First-principles data

r2SCAN+rVV10 run on (001)-oriented o-Hf₀.₅Zr₀.₅O₂ (Pca2_1) between two shorted LaNiO₃(001) electrodes terminated by NiO₂ planes, 8 cation planes thick, ordered alloy, cubic perovskite LaNiO3 strained to fit the film, abrupt single-domain model, polarization counted from cubic fluorite, planes counted from the interface that the polarization points away from (remark: not checked against measurements; the electrode is strained by up to 6.2%; an electrode reconstructed) finished: density of states at the Fermi level in cation plane 1 = 0.017 per eV per cation, density of states at the Fermi level in cation plane 2 = 0.0082 per eV per cation, density of states at the Fermi level in cation plane 3 = 0.0048 per eV per cation, density of states at the Fermi level in cation plane 4 = 0.0013 per eV per cation, density of states at the Fermi level in cation plane 5 = 0.00067 per eV per cation, density of states at the Fermi level in cation plane 6 = 0.00056 per eV per cation
r2SCAN+rVV10 run on a shorted capacitor of wurtzite AlN (0001) between LaO-ended LaNiO3(001) electrodes, 8 cation planes thick, cubic perovskite LaNiO3 strained to fit the film, abrupt single-domain model, planes counted from the interface that the polarization points away from (remark: not checked against measurements; an electrode reconstructed) finished: density of states at the Fermi level in cation plane 1 = 0.00084 per eV per cation, density of states at the Fermi level in cation plane 2 = 0.00023 per eV per cation, density of states at the Fermi level in cation plane 3 = 3.5e-05 per eV per cation, density of states at the Fermi level in cation plane 4 = 2.4e-05 per eV per cation, density of states at the Fermi level in cation plane 5 = 0.00011 per eV per cation, density of states at the Fermi level in cation plane 6 = 0.00055 per eV per cation
r2SCAN+rVV10 run on zero-bias (short-circuit) wurtzite AlN(0001) capacitor with two SrO-terminated SrVO₃(001) contacts, 8 cation planes thick, cubic perovskite SrVO3 strained to fit the film, single domain, planes counted from the interface that the polarization points away from (remark: not checked against measurements; an electrode reconstructed; an interface reacted) finished: density of states at the Fermi level in cation plane 1 = 8.6e-05 per eV per cation, density of states at the Fermi level in cation plane 2 = 2.5e-05 per eV per cation, density of states at the Fermi level in cation plane 3 = 7.2e-06 per eV per cation, density of states at the Fermi level in cation plane 4 = 2e-05 per eV per cation, density of states at the Fermi level in cation plane 5 = 0.00018 per eV per cation, density of states at the Fermi level in cation plane 6 = 0.00084 per eV per cation
r2SCAN+rVV10 run on slab of Pca2_1 Hf₀.₅Zr₀.₅O₂(111) in contact on both sides with the (111) surface of short-circuited rhodium electrodes, 6 cation planes thick, ordered alloy, fcc Rh strained to fit the film, abrupt single-domain model, polarization counted from cubic fluorite, polarized from bottom to top, with one O vacancy just under cation plane 6 from the bottom (by its place in the cubic fluorite), on a site that is threefold in the bulk, one per 45 Å², neutral cell, planes counted from the interface that the polarization points away from (remark: not checked against measurements) finished: density of states at the Fermi level in cation plane 1 = 0.052 per eV per cation, density of states at the Fermi level in cation plane 2 = 0.0032 per eV per cation, density of states at the Fermi level in cation plane 3 = 0.00018 per eV per cation, density of states at the Fermi level in cation plane 4 = 0.00039 per eV per cation, density of states at the Fermi level in cation plane 5 = 0.0075 per eV per cation, density of states at the Fermi level in cation plane 6 = 0.094 per eV per cation
r2SCAN+rVV10 run on MFM capacitor at V = 0 (film: Pca21 Hf₀.₅Zr₀.₅O₂ (111), both electrodes: Ru (0001)), 6 cation planes thick, ordered alloy, hcp Ru strained to fit the film, abrupt single-domain model, polarization counted from cubic fluorite, with 1/2 F added for each outermost cation at its top interface, polarized toward the top interface, planes counted from the interface that the polarization points away from (remark: not checked against measurements) finished: density of states at the Fermi level in cation plane 1 = 0.084 per eV per cation, density of states at the Fermi level in cation plane 2 = 0.0049 per eV per cation, density of states at the Fermi level in cation plane 3 = 0.00023 per eV per cation, density of states at the Fermi level in cation plane 4 = 0.00018 per eV per cation, density of states at the Fermi level in cation plane 5 = 0.0036 per eV per cation, density of states at the Fermi level in cation plane 6 = 0.079 per eV per cation
r2SCAN+rVV10 run on shorted MIM capacitor with a wurtzite GaN(0001) dielectric and Au(111) electrodes, tFE = 8 cation layers, Au (fcc) strained to the FE, abrupt interfaces, single domain, P pointing toward higher layer numbers (remark: not checked against measurements) finished: density of states at the Fermi level in cation plane 1 = 0.013 per eV per cation, density of states at the Fermi level in cation plane 2 = 0.0030 per eV per cation, density of states at the Fermi level in cation plane 3 = 0.00056 per eV per cation, density of states at the Fermi level in cation plane 4 = 0.00016 per eV per cation, density of states at the Fermi level in cation plane 5 = 0.00040 per eV per cation, density of states at the Fermi level in cation plane 6 = 0.0016 per eV per cation
r2SCAN+rVV10 run on a shorted capacitor of wurtzite AlN (0001) between N-ended MoN(0001) electrodes, 8 cation planes thick, NiAs-type MoN strained to fit the film, abrupt single-domain model, planes counted from the interface that the polarization points away from (remark: not checked against measurements; an electrode reconstructed) finished: density of states at the Fermi level in cation plane 1 = 0.0022 per eV per cation, density of states at the Fermi level in cation plane 2 = 0.00022 per eV per cation, density of states at the Fermi level in cation plane 3 = 2e-05 per eV per cation, density of states at the Fermi level in cation plane 4 = 1.4e-05 per eV per cation, density of states at the Fermi level in cation plane 5 = 6.7e-05 per eV per cation, density of states at the Fermi level in cation plane 6 = 0.00043 per eV per cation
r2SCAN+rVV10 run on a shorted capacitor of tetragonal (P4mm) BaTiO3 (001) between Rh(001) electrodes, 16 cation planes thick, ending in TiO2 below and BaO above, fcc Rh strained to fit the film, abrupt single-domain model, polarized toward the top interface, planes counted from the interface that the polarization points away from (remark: not checked against measurements) finished: density of states at the Fermi level in cation plane 1 = 0.16 per eV per cation, density of states at the Fermi level in cation plane 2 = 0.0064 per eV per cation, density of states at the Fermi level in cation plane 3 = 0.0069 per eV per cation, density of states at the Fermi level in cation plane 4 = 0.00016 per eV per cation, density of states at the Fermi level in cation plane 5 = 0.00029 per eV per cation, density of states at the Fermi level in cation plane 6 = 4.7e-06 per eV per cation
r2SCAN+rVV10 run on MFM capacitor at V = 0 (film: Pca21 HfO₂ (111), both electrodes: Ru (0001)), 4 cation planes thick, hcp Ru strained to fit the film, abrupt single-domain model, polarization counted from cubic fluorite, planes counted from the interface that the polarization points away from (remark: not checked against measurements) finished: density of states at the Fermi level in cation plane 1 = 0.11 per eV per cation, density of states at the Fermi level in cation plane 2 = 0.0056 per eV per cation, density of states at the Fermi level in cation plane 3 = 0.0067 per eV per cation, density of states at the Fermi level in cation plane 4 = 0.13 per eV per cation
r2SCAN+rVV10 run on tetragonal KNbO₃(001) thin film (space group P4mm) with gold (001) top and bottom electrodes shorted together, 17 cation planes thick, ending in KO, fcc Au strained to fit the film, abrupt single-domain model, planes counted from the interface that the polarization points away from (remark: not checked against measurements) finished: density of states at the Fermi level in cation plane 1 = 0.010 per eV per cation, density of states at the Fermi level in cation plane 2 = 0.0096 per eV per cation, density of states at the Fermi level in cation plane 3 = 0.00034 per eV per cation, density of states at the Fermi level in cation plane 4 = 0.0014 per eV per cation, density of states at the Fermi level in cation plane 5 = 5.6e-05 per eV per cation, density of states at the Fermi level in cation plane 6 = 0.00021 per eV per cation
r2SCAN+rVV10 run on TiN/o-Hf₀.₅Zr₀.₅O₂/TiN stack in short circuit ((001)-oriented Pca2_1 film, Ti-terminated (111) electrodes), 8 cation planes thick, ordered alloy, rock-salt TiN strained to fit the film, abrupt single-domain model, polarization counted from cubic fluorite, polarized from bottom to top, with one O vacancy between cation planes 6 and 7 from the bottom, on a site that is threefold in the bulk, one per 79 Å², neutral cell, planes counted from the interface that the polarization points away from (remark: not checked against measurements; the film became distorted at an interface) finished: density of states at the Fermi level in cation plane 1 = 0.23 per eV per cation, density of states at the Fermi level in cation plane 2 = 0.013 per eV per cation, density of states at the Fermi level in cation plane 3 = 0.0019 per eV per cation, density of states at the Fermi level in cation plane 4 = 0.00093 per eV per cation, density of states at the Fermi level in cation plane 5 = 0.0090 per eV per cation, density of states at the Fermi level in cation plane 6 = 0.039 per eV per cation
r2SCAN+rVV10 run on MFM capacitor at V = 0 (film: Pca21 HfO₂ (001), both electrodes: Ag (111)), 8 cation planes thick, fcc Ag strained to fit the film, abrupt single-domain model, polarization counted from cubic fluorite, planes counted from the interface that the polarization points away from (remark: not checked against measurements) finished: density of states at the Fermi level in cation plane 1 = 0.016 per eV per cation, density of states at the Fermi level in cation plane 2 = 0.0014 per eV per cation, density of states at the Fermi level in cation plane 3 = 8.9e-05 per eV per cation, density of states at the Fermi level in cation plane 4 = 9.9e-06 per eV per cation, density of states at the Fermi level in cation plane 5 = 3e-05 per eV per cation, density of states at the Fermi level in cation plane 6 = 0.00034 per eV per cation
r2SCAN+rVV10 run on a shorted capacitor of polar (Pca21) ZrO2 (111) between N-ended WN(0001) electrodes, 6 cation planes thick, NiAs-type WN strained to fit the film, abrupt single-domain model, polarization counted from cubic fluorite, planes counted from the interface that the polarization points away from (remark: not checked against measurements; an electrode reconstructed) finished: density of states at the Fermi level in cation plane 1 = 0.012 per eV per cation, density of states at the Fermi level in cation plane 2 = 0.0014 per eV per cation, density of states at the Fermi level in cation plane 3 = 7e-05 per eV per cation, density of states at the Fermi level in cation plane 4 = 1.4e-05 per eV per cation, density of states at the Fermi level in cation plane 5 = 0.00018 per eV per cation, density of states at the Fermi level in cation plane 6 = 0.0035 per eV per cation
r2SCAN+rVV10 run on slab of Pca2_1 HfO₂(111) in contact on both sides with the (111) surface of short-circuited copper electrodes, 6 cation planes thick, fcc Cu strained to fit the film, abrupt single-domain model, polarization counted from cubic fluorite, planes counted from the interface that the polarization points away from (remark: not checked against measurements; the electrode is strained by up to 6.2%; an electrode reconstructed) finished: density of states at the Fermi level in cation plane 1 = 0.044 per eV per cation, density of states at the Fermi level in cation plane 2 = 0.0023 per eV per cation, density of states at the Fermi level in cation plane 3 = 0.00013 per eV per cation, density of states at the Fermi level in cation plane 4 = 0.00024 per eV per cation, density of states at the Fermi level in cation plane 5 = 0.0041 per eV per cation, density of states at the Fermi level in cation plane 6 = 0.086 per eV per cation
r2SCAN+rVV10 run on MFM capacitor at V = 0 (film: Pca21 Hf₀.₅Zr₀.₅O₂ (001), both electrodes: W (110)), 8 cation planes thick, ordered alloy, bcc W strained to fit the film, abrupt single-domain model, polarization counted from cubic fluorite, with Y in place of all the outermost cations and 1/2 O removed for each outermost cation at its top interface, polarized away from the top interface, planes counted from the interface that the polarization points away from (remark: not checked against measurements) finished: density of states at the Fermi level in cation plane 1 = 0.085 per eV per cation, density of states at the Fermi level in cation plane 2 = 0.0024 per eV per cation, density of states at the Fermi level in cation plane 3 = 0.00018 per eV per cation, density of states at the Fermi level in cation plane 4 = 1.4e-05 per eV per cation, density of states at the Fermi level in cation plane 5 = 4.9e-05 per eV per cation, density of states at the Fermi level in cation plane 6 = 0.00065 per eV per cation
r2SCAN+rVV10 run on a shorted capacitor of tetragonal (P4mm) PbZr0.5Ti0.5O3 (001) between Cu(001) electrodes, 17 cation planes thick, ending in (Zr,Ti)O2, ordered alloy, fcc Cu strained to fit the film, abrupt single-domain model, planes counted from the interface that the polarization points away from (remark: not checked against measurements) finished: density of states at the Fermi level in cation plane 1 = 0.030 per eV per cation, density of states at the Fermi level in cation plane 2 = 0.0071 per eV per cation, density of states at the Fermi level in cation plane 3 = 0.0022 per eV per cation, density of states at the Fermi level in cation plane 4 = 0.00013 per eV per cation, density of states at the Fermi level in cation plane 5 = 7.5e-05 per eV per cation, density of states at the Fermi level in cation plane 6 = 4.4e-06 per eV per cation
r2SCAN+rVV10 run on a shorted capacitor of tetragonal (P4mm) PbTiO3 (001) between Ir(001) electrodes, 17 cation planes thick, ending in TiO2, fcc Ir strained to fit the film, abrupt single-domain model, planes counted from the interface that the polarization points away from (remark: not checked against measurements) finished: density of states at the Fermi level in cation plane 1 = 0.10 per eV per cation, density of states at the Fermi level in cation plane 2 = 0.0064 per eV per cation, density of states at the Fermi level in cation plane 3 = 0.0030 per eV per cation, density of states at the Fermi level in cation plane 4 = 0.00023 per eV per cation, density of states at the Fermi level in cation plane 5 = 0.00012 per eV per cation, density of states at the Fermi level in cation plane 6 = 4e-05 per eV per cation
r2SCAN+rVV10 run on hexagonal wurtzite AlN(0001) slab between the O-terminated (101) surfaces of two RuO₂ electrodes shorted together, 8 cation planes thick, rutile RuO2 strained to fit the film, single domain, planes counted from the interface that the polarization points away from (remark: not checked against measurements; an electrode reconstructed; an interface reacted) finished: density of states at the Fermi level in cation plane 1 = 0.0097 per eV per cation, density of states at the Fermi level in cation plane 2 = 0.00086 per eV per cation, density of states at the Fermi level in cation plane 3 = 0.00010 per eV per cation, density of states at the Fermi level in cation plane 4 = 1.8e-05 per eV per cation, density of states at the Fermi level in cation plane 5 = 3.8e-05 per eV per cation, density of states at the Fermi level in cation plane 6 = 0.00025 per eV per cation
r2SCAN+rVV10 run on metal-ferroelectric-metal stack of (111)-oriented Pca2_1 Hf₀.₅Zr₀.₅O₂ and V-terminated VN(111) at zero bias, 6 cation planes thick, ordered alloy, rock-salt VN strained to fit the film, abrupt single-domain model, polarization counted from cubic fluorite, planes counted from the interface that the polarization points away from (remark: not checked against measurements; the electrode is strained by up to 6.9%; an electrode reconstructed) finished: density of states at the Fermi level in cation plane 1 = 0.080 per eV per cation, density of states at the Fermi level in cation plane 2 = 0.0045 per eV per cation, density of states at the Fermi level in cation plane 3 = 0.00033 per eV per cation, density of states at the Fermi level in cation plane 4 = 0.00051 per eV per cation, density of states at the Fermi level in cation plane 5 = 0.0070 per eV per cation, density of states at the Fermi level in cation plane 6 = 0.099 per eV per cation
r2SCAN+rVV10 run on tetragonal PbZr₀.₅Ti₀.₅O₃(001) thin film (space group P4mm) with silver (001) top and bottom electrodes shorted together, 17 cation planes thick, ending in PbO, ordered alloy, fcc Ag strained to fit the film, single domain, planes counted from the interface that the polarization points away from (remark: not checked against measurements; an interface reacted) finished: density of states at the Fermi level in cation plane 1 = 0.022 per eV per cation, density of states at the Fermi level in cation plane 2 = 0.0048 per eV per cation, density of states at the Fermi level in cation plane 3 = 0.00039 per eV per cation, density of states at the Fermi level in cation plane 4 = 0.00018 per eV per cation, density of states at the Fermi level in cation plane 5 = 1.8e-05 per eV per cation, density of states at the Fermi level in cation plane 6 = 9e-06 per eV per cation
r2SCAN+rVV10 run on tetragonal KNbO₃(001) thin film (space group P4mm) with palladium (001) top and bottom electrodes shorted together, 16 cation planes thick, ending in NbO2 below and KO above, fcc Pd strained to fit the film, abrupt single-domain model, polarized toward the top interface, planes counted from the interface that the polarization points away from (remark: not checked against measurements) finished: density of states at the Fermi level in cation plane 1 = 0.079 per eV per cation, density of states at the Fermi level in cation plane 2 = 0.0052 per eV per cation, density of states at the Fermi level in cation plane 3 = 0.0060 per eV per cation, density of states at the Fermi level in cation plane 4 = 0.00010 per eV per cation, density of states at the Fermi level in cation plane 5 = 0.00036 per eV per cation, density of states at the Fermi level in cation plane 6 = 3.7e-06 per eV per cation
r2SCAN+rVV10 run on shorted MIM capacitor with a wurtzite AlN(0001) dielectric and Al(111) electrodes, tFE = 6 cation layers, Al (fcc) strained to the FE, abrupt interfaces, single domain, P pointing toward higher layer numbers (remark: not checked against measurements; an electrode reconstructed) finished: density of states at the Fermi level in cation plane 1 = 0.0036 per eV per cation, density of states at the Fermi level in cation plane 2 = 0.00036 per eV per cation, density of states at the Fermi level in cation plane 3 = 7.5e-05 per eV per cation, density of states at the Fermi level in cation plane 4 = 0.00035 per eV per cation, density of states at the Fermi level in cation plane 5 = 0.0043 per eV per cation, density of states at the Fermi level in cation plane 6 = 0.032 per eV per cation
r2SCAN+rVV10 run on MFM capacitor at V = 0 (film: Pca21 Hf₀.₅Zr₀.₅O₂ (001), both electrodes: Mo (110)), 8 cation planes thick, ordered alloy, bcc Mo strained to fit the film, abrupt single-domain model, polarization counted from cubic fluorite, polarized from bottom to top, with one O vacancy between cation planes 1 and 2 from the bottom, on a site that is threefold in the bulk, one per 79 Å², neutral cell, planes counted from the interface that the polarization points away from (remark: not checked against measurements) finished: density of states at the Fermi level in cation plane 1 = 0.12 per eV per cation, density of states at the Fermi level in cation plane 2 = 0.010 per eV per cation, density of states at the Fermi level in cation plane 3 = 0.00064 per eV per cation, density of states at the Fermi level in cation plane 4 = 4.6e-05 per eV per cation, density of states at the Fermi level in cation plane 5 = 5.5e-05 per eV per cation, density of states at the Fermi level in cation plane 6 = 0.00066 per eV per cation
r2SCAN+rVV10 run on short-circuited SrRuO₃/BaTiO₃/SrRuO₃ (001) capacitor with a tetragonal P4mm film and SrO-terminated electrodes, abrupt interfaces, cubic perovskite SrRuO₃ strained to match a single-domain, TiO₂-terminated film of 17 cation planes, biaxial film strain -1%, planes numbered from the film face carrying negative bound charge (remark: not checked against measurements) finished: density of states at the Fermi level in cation plane 1 = 0.020 per eV per cation, density of states at the Fermi level in cation plane 2 = 0.0013 per eV per cation, density of states at the Fermi level in cation plane 3 = 0.00033 per eV per cation, density of states at the Fermi level in cation plane 4 = 1.4e-05 per eV per cation, density of states at the Fermi level in cation plane 5 = 1.2e-05 per eV per cation, density of states at the Fermi level in cation plane 6 = 2.9e-07 per eV per cation
r2SCAN+rVV10 run on tetragonal BaTiO₃(001) thin film (space group P4mm) with vanadium (001) top and bottom electrodes shorted together, 17 cation planes thick, ending in BaO, bcc V strained to fit the film, abrupt single-domain model, polarity named as it started, planes counted from the interface that the polarization points away from (remark: not checked against measurements; the electrode is strained by up to 5.9%; the film lost most of its polarization as it relaxed) finished: density of states at the Fermi level in cation plane 1 = 0.033 per eV per cation, density of states at the Fermi level in cation plane 2 = 0.57 per eV per cation, density of states at the Fermi level in cation plane 3 = 0.0070 per eV per cation, density of states at the Fermi level in cation plane 4 = 0.58 per eV per cation, density of states at the Fermi level in cation plane 5 = 0.0076 per eV per cation, density of states at the Fermi level in cation plane 6 = 0.63 per eV per cation
r2SCAN+rVV10 run on a shorted capacitor of tetragonal (P4mm) PbTiO3 (001) between V(001) electrodes, 16 cation planes thick, ending in TiO2 below and PbO above, bcc V strained to fit the film, abrupt single-domain model, polarized toward the top interface, planes counted from the interface that the polarization points away from (remark: not checked against measurements; the electrode is strained by up to 7.9%) finished: density of states at the Fermi level in cation plane 1 = 0.38 per eV per cation, density of states at the Fermi level in cation plane 2 = 0.0076 per eV per cation, density of states at the Fermi level in cation plane 3 = 0.13 per eV per cation, density of states at the Fermi level in cation plane 4 = 0.0012 per eV per cation, density of states at the Fermi level in cation plane 5 = 0.090 per eV per cation, density of states at the Fermi level in cation plane 6 = 0.00078 per eV per cation
r2SCAN+rVV10 run on WN/o-Hf₀.₅Zr₀.₅O₂/WN stack in short circuit ((111)-oriented Pca2_1 film, W-terminated (0001) electrodes), 6 cation planes thick, ordered alloy, NiAs-type WN strained to fit the film, abrupt single-domain model, polarization counted from cubic fluorite, planes counted from the interface that the polarization points away from (remark: not checked against measurements) finished: density of states at the Fermi level in cation plane 1 = 0.038 per eV per cation, density of states at the Fermi level in cation plane 2 = 0.0021 per eV per cation, density of states at the Fermi level in cation plane 3 = 0.00011 per eV per cation, density of states at the Fermi level in cation plane 4 = 0.00042 per eV per cation, density of states at the Fermi level in cation plane 5 = 0.0060 per eV per cation, density of states at the Fermi level in cation plane 6 = 0.14 per eV per cation
r2SCAN+rVV10 run on zero-bias (short-circuit) wurtzite Al₀.₆₇Sc₀.₃₃N(0001) capacitor with two SrO-terminated SrMoO₃(001) contacts, 8 cation planes thick, ordered alloy with zigzag chains of the rarer cation, cubic perovskite SrMoO3 strained to fit the film, abrupt single-domain model, planes counted from the interface that the polarization points away from (remark: not checked against measurements; an electrode reconstructed) finished: density of states at the Fermi level in cation plane 1 = 0.0020 per eV per cation, density of states at the Fermi level in cation plane 2 = 0.00034 per eV per cation, density of states at the Fermi level in cation plane 3 = 8.6e-05 per eV per cation, density of states at the Fermi level in cation plane 4 = 0.00033 per eV per cation, density of states at the Fermi level in cation plane 5 = 0.0017 per eV per cation, density of states at the Fermi level in cation plane 6 = 0.0065 per eV per cation
r2SCAN+rVV10 run on tetragonal BaTiO₃(001) thin film (space group P4mm) with platinum (001) top and bottom electrodes shorted together, 17 cation planes thick, ending in TiO2, at -2% biaxial strain, fcc Pt strained to fit the film, abrupt single-domain model, planes counted from the interface that the polarization points away from (remark: not checked against measurements) finished: density of states at the Fermi level in cation plane 1 = 0.097 per eV per cation, density of states at the Fermi level in cation plane 2 = 0.0076 per eV per cation, density of states at the Fermi level in cation plane 3 = 0.0053 per eV per cation, density of states at the Fermi level in cation plane 4 = 0.00014 per eV per cation, density of states at the Fermi level in cation plane 5 = 0.00026 per eV per cation, density of states at the Fermi level in cation plane 6 = 4.2e-06 per eV per cation
r2SCAN+rVV10 run on hexagonal wurtzite AlN(0001) slab between the Ti-terminated (111) surfaces of two TiN electrodes shorted together, tFE = 6 cation layers, B1-TiN strained to the FE lattice, abrupt monodomain model, layer 1 at the interface P points away from (remark: not checked against measurements) finished: density of states at the Fermi level in cation plane 1 = 0.026 per eV per cation, density of states at the Fermi level in cation plane 2 = 0.0015 per eV per cation, density of states at the Fermi level in cation plane 3 = 0.00024 per eV per cation, density of states at the Fermi level in cation plane 4 = 0.00018 per eV per cation, density of states at the Fermi level in cation plane 5 = 0.0015 per eV per cation, density of states at the Fermi level in cation plane 6 = 0.0038 per eV per cation
r2SCAN+rVV10 run on ZrB₂/o-ZrO₂/ZrB₂ stack in short circuit ((001)-oriented Pca2_1 film, B-terminated (0001) electrodes), 8 cation monolayers, AlB₂-structured ZrB₂ epitaxially strained to the film, atomically sharp interfaces, single domain, P measured from cubic fluorite, layers counted from the interface P points away from (remark: not checked against measurements) finished: density of states at the Fermi level in cation plane 1 = 0.041 per eV per cation, density of states at the Fermi level in cation plane 2 = 0.0016 per eV per cation, density of states at the Fermi level in cation plane 3 = 9.6e-05 per eV per cation, density of states at the Fermi level in cation plane 4 = 1e-05 per eV per cation, density of states at the Fermi level in cation plane 5 = 1.9e-05 per eV per cation, density of states at the Fermi level in cation plane 6 = 0.00021 per eV per cation
r2SCAN+rVV10 run on a shorted capacitor of tetragonal (P4mm) KNbO3 (001) between Rh-ended RhAl(001) electrodes, 17 cation planes thick, ending in NbO2, CsCl-type RhAl strained to fit the film, abrupt single-domain model, planes counted from the interface that the polarization points away from (remark: not checked against measurements; the electrode is strained by up to 5.6%) finished: density of states at the Fermi level in cation plane 1 = 0.27 per eV per cation, density of states at the Fermi level in cation plane 2 = 0.0039 per eV per cation, density of states at the Fermi level in cation plane 3 = 0.032 per eV per cation, density of states at the Fermi level in cation plane 4 = 0.00056 per eV per cation, density of states at the Fermi level in cation plane 5 = 0.019 per eV per cation, density of states at the Fermi level in cation plane 6 = 0.00051 per eV per cation